Computed values

r²SCAN gives the (100) YBi7Au8O24 surface [Pm, No. 6] a surface energy σ of 0.47 J m⁻².